{"compound": "isolated B⁰–Xe⁰ atom pair", "system": "energies in the center-of-mass system, collision at zero impact parameter, lowest state found", "method": "scalar-relativistic MP2", "remark": "not checked against measurements; less sure, as one determinant describes the pair poorly", "distance of closest approach r0 at E = 300 eV [Å]": 0.639}
{"compound": "an isolated pair of neutral K and Ta atoms", "system": "lowest electronic state found, head-on collision, by centre-of-mass energy", "method": "scalar-relativistic MP2", "remark": "not checked against measurements", "distance of closest approach r0 at E = 300 eV [Å]": 0.837, "distance of closest approach r0 at E = 1000 eV [Å]": 0.602}